First-principles data

2H-WTe₂ was studied in HSE06+SOC, where its undoped thermopower S at 600 K with relaxation time inversely proportional to the DOS equals 424 μV K⁻¹ and its undoped thermopower S at 900 K with relaxation time inversely proportional to the DOS equals 276 μV K⁻¹.
Within HSE06+SOC, In₂Zn₃Te₆ (space group No. 146) is found to have an undoped thermopower S at 900 K with relaxation time inversely proportional to the DOS of -678 μV K⁻¹.
Hf2Ni2AlSb (space group I-42d) was studied in r²SCAN+SOC (remark: The undoped crystal's own electrons and holes change the coefficient by 10 μV/K or more up to 10¹⁹ per cm³ at 600 K and up to 10²⁰ at 900 K, and the second set's often at heavier doping and lower temperature too. Those values, of which some even have their sign reversed, hang on the gap, and on giving electrons and holes the same relaxation time. HSE06 gives these bands a gap of 0.59 eV), where its undoped thermopower S at 300 K with relaxation time inversely proportional to the DOS equals -886 μV K⁻¹, its undoped thermopower S at 600 K with relaxation time inversely proportional to the DOS equals -502 μV K⁻¹ and its undoped thermopower S at 900 K with relaxation time inversely proportional to the DOS equals -370 μV K⁻¹.
2H-MoS2 (space group P63/mmc) was studied in r²SCAN+SOC (remark: The undoped crystal's own electrons and holes change the coefficient by 10 μV/K or more up to 10¹⁸ per cm³ at 900 K, and the second set's often at heavier doping and lower temperature too. Those values hang on the gap, and on giving electrons and holes the same relaxation time. r2SCAN usually makes a gap too narrow. HSE06 gives these bands a gap of 1.42 eV), where its undoped thermopower S at 600 K with relaxation time inversely proportional to the DOS equals 724 μV K⁻¹ and its undoped thermopower S at 900 K with relaxation time inversely proportional to the DOS equals 514 μV K⁻¹.
Ga₄InAgTe₈ (space group No. 5) was studied in HSE06+SOC, where its undoped thermopower S at 600 K with relaxation time inversely proportional to the DOS equals -571 μV K⁻¹ and its undoped thermopower S at 900 K with relaxation time inversely proportional to the DOS equals -416 μV K⁻¹.
In4Te3 (space group Pnnm) was studied in HSE06+SOC, where its undoped thermopower S at 300 K with relaxation time inversely proportional to the DOS equals -362 μV K⁻¹, its undoped thermopower S at 600 K with relaxation time inversely proportional to the DOS equals -184 μV K⁻¹ and its undoped thermopower S at 900 K with relaxation time inversely proportional to the DOS equals -111 μV K⁻¹.
SnCdSb₂ (space group No. 122) was studied in r²SCAN+SOC (remark: The undoped crystal's own electrons and holes change the coefficient by 10 μV/K or more up to 10¹⁹ per cm³ at 300 K, up to 10¹⁹ at 600 K and up to 10²⁰ at 900 K, and the second set's often at heavier doping and lower temperature too. Those values, of which some even have their sign reversed, hang on the gap, and on giving electrons and holes the same relaxation time. r2SCAN usually makes a gap too narrow), where its undoped thermopower S at 300 K with relaxation time inversely proportional to the DOS equals -95 μV K⁻¹, its undoped thermopower S at 600 K with relaxation time inversely proportional to the DOS equals -63 μV K⁻¹ and its undoped thermopower S at 900 K with relaxation time inversely proportional to the DOS equals -53 μV K⁻¹.
wurtzite InP (space group P63mc) was studied in HSE06+SOC, where its undoped thermopower S at 900 K with relaxation time inversely proportional to the DOS equals -812 μV K⁻¹.
marcasite-type RuSb₂ was studied in r²SCAN+SOC (remark: The undoped crystal's own electrons and holes change the coefficient by 10 μV/K or more up to 10¹⁸ per cm³ at 300 K, up to 10²⁰ at 600 K and up to 10²⁰ at 900 K, and the second set's often at heavier doping and lower temperature too. Those values hang on the gap, and on giving electrons and holes the same relaxation time. HSE06 gives these bands a gap of 0.52 eV), where its undoped thermopower S at 300 K with relaxation time inversely proportional to the DOS equals 223 μV K⁻¹, its undoped thermopower S at 600 K with relaxation time inversely proportional to the DOS equals 88 μV K⁻¹ and its undoped thermopower S at 900 K with relaxation time inversely proportional to the DOS equals 26 μV K⁻¹.
Au₃La₃Sb₄ (space group No. 220) was studied in HSE06+SOC, where its undoped thermopower S at 600 K with relaxation time inversely proportional to the DOS equals -634 μV K⁻¹ and its undoped thermopower S at 900 K with relaxation time inversely proportional to the DOS equals -428 μV K⁻¹.
SnCuTm (space group No. 194) was studied in hybrid DFT (HSE06), where its undoped thermopower S at 300 K with relaxation time inversely proportional to the DOS equals 5 μV K⁻¹, its undoped thermopower S at 600 K with relaxation time inversely proportional to the DOS equals 7 μV K⁻¹ and its undoped thermopower S at 900 K with relaxation time inversely proportional to the DOS equals 8 μV K⁻¹.
Within HSE06+SOC, ScSiTe₃ (space group No. 162) is found to have an undoped thermopower S at 600 K with relaxation time inversely proportional to the DOS of 547 μV K⁻¹ and an undoped thermopower S at 900 K with relaxation time inversely proportional to the DOS of 338 μV K⁻¹.
Ag₂BaGeTe₃S (space group No. 1) was studied in HSE06+SOC, where its undoped thermopower S at 300 K with relaxation time inversely proportional to the DOS equals -319 μV K⁻¹, its undoped thermopower S at 600 K with relaxation time inversely proportional to the DOS equals -192 μV K⁻¹ and its undoped thermopower S at 900 K with relaxation time inversely proportional to the DOS equals -140 μV K⁻¹.
Within HSE06+SOC, Ba₃Si₂As₄ (space group No. 15) is found to have an undoped thermopower S at 900 K with relaxation time inversely proportional to the DOS of -731 μV K⁻¹.
Within r²SCAN+SOC, Rh₂BaSi₉ (space group No. 15) (remark: The undoped crystal's own electrons and holes change the coefficient by 10 μV/K or more up to 10¹⁹ per cm³ at 300 K, up to 10²⁰ at 600 K and up to 10²⁰ at 900 K, and the second set's often at heavier doping and lower temperature too. Those values hang on the gap, and on giving electrons and holes the same relaxation time. HSE06 gives these bands a gap of 0.33 eV) is found to have an undoped thermopower S at 300 K with relaxation time inversely proportional to the DOS of 140 μV K⁻¹, an undoped thermopower S at 600 K with relaxation time inversely proportional to the DOS of 5 μV K⁻¹ and an undoped thermopower S at 900 K with relaxation time inversely proportional to the DOS of -51 μV K⁻¹.
Sr3Al2Si2 (space group Immm) was studied in r²SCAN+SOC (remark: The undoped crystal's own electrons and holes change the coefficient by 10 μV/K or more up to 10²¹ per cm³ at 300 K, up to 10²¹ at 600 K and up to 10²¹ at 900 K, and the second set's often at heavier doping and lower temperature too. Those values, of which some even have their sign reversed, hang on the overlap, and on giving electrons and holes the same relaxation time. r2SCAN can close a real gap. HSE06 gives these bands no gap), where its undoped thermopower S at 300 K with relaxation time inversely proportional to the DOS equals -10 μV K⁻¹, its undoped thermopower S at 600 K with relaxation time inversely proportional to the DOS equals -9 μV K⁻¹ and its undoped thermopower S at 900 K with relaxation time inversely proportional to the DOS equals -6 μV K⁻¹.
Within HSE06+SOC, CdCu₂SiTeS₃ (space group No. 8) is found to have an undoped thermopower S at 900 K with relaxation time inversely proportional to the DOS of -926 μV K⁻¹.
Within r²SCAN+SOC, ordered W₀.₇₅Mo₀.₂₅SeS (space group No. 156) (remark: The undoped crystal's own electrons and holes change the coefficient by 10 μV/K or more up to 10¹⁹ per cm³ at 900 K, and the second set's often at heavier doping and lower temperature too. Those values hang on the gap, and on giving electrons and holes the same relaxation time. r2SCAN usually makes a gap too narrow. HSE06 gives these bands a gap of 0.96 eV) is found to have an undoped thermopower S at 600 K with relaxation time inversely proportional to the DOS of 41 μV K⁻¹ and an undoped thermopower S at 900 K with relaxation time inversely proportional to the DOS of -19 μV K⁻¹.
Within r²SCAN+SOC, LaPS (space group No. 62) (remark: The undoped crystal's own electrons and holes change the coefficient by 10 μV/K or more up to 10¹⁹ per cm³ at 600 K and up to 10²⁰ at 900 K, and the second set's often at heavier doping and lower temperature too. Those values, of which some even have their sign reversed, hang on the gap, and on giving electrons and holes the same relaxation time. r2SCAN usually makes a gap too narrow. HSE06 gives these bands a gap of 0.73 eV) is found to have an undoped thermopower S at 300 K with relaxation time inversely proportional to the DOS of -810 μV K⁻¹, an undoped thermopower S at 600 K with relaxation time inversely proportional to the DOS of -416 μV K⁻¹ and an undoped thermopower S at 900 K with relaxation time inversely proportional to the DOS of -285 μV K⁻¹.
SrMg2As2 (space group P-3m1) was studied in HSE06+SOC, where its undoped thermopower S at 900 K with relaxation time inversely proportional to the DOS equals -160 μV K⁻¹.
full-Heusler AuBa₂Sb was studied in r²SCAN+SOC (remark: The undoped crystal's own electrons and holes change the coefficient by 10 μV/K or more up to 10¹⁹ per cm³ at 900 K, and the second set's often at heavier doping and lower temperature too. Those values hang on the gap, and on giving electrons and holes the same relaxation time. r2SCAN usually makes a gap too narrow. HSE06 gives these bands a gap of 0.90 eV), where its undoped thermopower S at 600 K with relaxation time inversely proportional to the DOS equals -312 μV K⁻¹ and its undoped thermopower S at 900 K with relaxation time inversely proportional to the DOS equals -178 μV K⁻¹.
SnHgAg₂SeS₃ (space group No. 8) was studied in HSE06+SOC, where its undoped thermopower S at 600 K with relaxation time inversely proportional to the DOS equals -680 μV K⁻¹ and its undoped thermopower S at 900 K with relaxation time inversely proportional to the DOS equals -442 μV K⁻¹.
Within r²SCAN+SOC, ScY₅N₆ (space group No. 12) (remark: The undoped crystal's own electrons and holes change the coefficient by 10 μV/K or more up to 10¹⁸ per cm³ at 600 K and up to 10¹⁹ at 900 K, and the second set's often at heavier doping and lower temperature too. Those values, of which some even have their sign reversed, hang on the gap, and on giving electrons and holes the same relaxation time. r2SCAN usually makes a gap too narrow. HSE06 gives these bands a gap of 1.05 eV) is found to have an undoped thermopower S at 300 K with relaxation time inversely proportional to the DOS of -639 μV K⁻¹, an undoped thermopower S at 600 K with relaxation time inversely proportional to the DOS of -377 μV K⁻¹ and an undoped thermopower S at 900 K with relaxation time inversely proportional to the DOS of -279 μV K⁻¹.
NaCl-type ErP was studied in hybrid DFT (HSE06), where its undoped thermopower S at 300 K with relaxation time inversely proportional to the DOS equals -7 μV K⁻¹, its undoped thermopower S at 600 K with relaxation time inversely proportional to the DOS equals -11 μV K⁻¹ and its undoped thermopower S at 900 K with relaxation time inversely proportional to the DOS equals -14 μV K⁻¹.
Zn₄OS₃ (space group No. 215) was studied in r²SCAN+SOC, where its undoped thermopower S at 900 K with relaxation time inversely proportional to the DOS equals -828 μV K⁻¹.
SnCuLaSe₃ (space group No. 11) was studied in r²SCAN+SOC (remark: The undoped crystal's own electrons and holes change the coefficient by 10 μV/K or more up to 10¹⁸ per cm³ at 900 K, and the second set's often at heavier doping and lower temperature too. Those values hang on the gap, and on giving electrons and holes the same relaxation time. r2SCAN usually makes a gap too narrow), where its undoped thermopower S at 600 K with relaxation time inversely proportional to the DOS equals -461 μV K⁻¹ and its undoped thermopower S at 900 K with relaxation time inversely proportional to the DOS equals -412 μV K⁻¹.
Within r²SCAN+SOC, BiZnBa₂As (space group No. 11) (remark: The undoped crystal's own electrons and holes change the coefficient by 10 μV/K or more up to 10¹⁸ per cm³ at 600 K and up to 10¹⁹ at 900 K, and the second set's often at heavier doping and lower temperature too. Those values hang on the gap, and on giving electrons and holes the same relaxation time. r2SCAN usually makes a gap too narrow. HSE06 gives these bands a gap of 0.57 eV) is found to have an undoped thermopower S at 300 K with relaxation time inversely proportional to the DOS of 634 μV K⁻¹, an undoped thermopower S at 600 K with relaxation time inversely proportional to the DOS of 323 μV K⁻¹ and an undoped thermopower S at 900 K with relaxation time inversely proportional to the DOS of 218 μV K⁻¹.
bowieite (Rh₂S₃) was studied in r²SCAN+SOC (remark: The undoped crystal's own electrons and holes change the coefficient by 10 μV/K or more up to 10¹⁹ per cm³ at 600 K and up to 10²⁰ at 900 K, and the second set's often at heavier doping and lower temperature too. Those values hang on the gap, and on giving electrons and holes the same relaxation time. r2SCAN usually makes a gap too narrow. HSE06 gives these bands a gap of 1.15 eV), where its undoped thermopower S at 300 K with relaxation time inversely proportional to the DOS equals 568 μV K⁻¹, its undoped thermopower S at 600 K with relaxation time inversely proportional to the DOS equals 303 μV K⁻¹ and its undoped thermopower S at 900 K with relaxation time inversely proportional to the DOS equals 194 μV K⁻¹.
AgSrP (space group No. 194) was studied in HSE06+SOC, where its undoped thermopower S at 600 K with relaxation time inversely proportional to the DOS equals 544 μV K⁻¹ and its undoped thermopower S at 900 K with relaxation time inversely proportional to the DOS equals 462 μV K⁻¹.
ScSb₃S₆ (space group No. 11) was studied in r²SCAN+SOC (remark: The undoped crystal's own electrons and holes change the coefficient by 10 μV/K or more up to 10¹⁸ per cm³ at 900 K, and the second set's often at heavier doping and lower temperature too. Those values hang on the gap, and on giving electrons and holes the same relaxation time. r2SCAN usually makes a gap too narrow. HSE06 gives these bands a gap of 1.38 eV), where its undoped thermopower S at 600 K with relaxation time inversely proportional to the DOS equals -247 μV K⁻¹ and its undoped thermopower S at 900 K with relaxation time inversely proportional to the DOS equals -138 μV K⁻¹.
Within HSE06+SOC, Pt5PbSi (space group P4/mmm) is found to have an undoped thermopower S at 300 K with relaxation time inversely proportional to the DOS of 11 μV K⁻¹, an undoped thermopower S at 600 K with relaxation time inversely proportional to the DOS of 9 μV K⁻¹ and an undoped thermopower S at 900 K with relaxation time inversely proportional to the DOS of 3 μV K⁻¹.
Cd₂SrSb₂ (space group No. 164) was studied in HSE06+SOC, where its undoped thermopower S at 300 K with relaxation time inversely proportional to the DOS equals 109 μV K⁻¹, its undoped thermopower S at 600 K with relaxation time inversely proportional to the DOS equals -117 μV K⁻¹ and its undoped thermopower S at 900 K with relaxation time inversely proportional to the DOS equals -142 μV K⁻¹.